{"formula": "monoclinic PtWTa2Si3Ge", "sg": "Pm, no. 6", "xc": "revPBE", "remark": "doubtful: it includes the strain energy of another functional's geometry", "enthalpy of mixing ΔH_mix from the Pm end members Ta2WPtSi4 and Ta2WPtGe4 [meV per atom]": -7.471}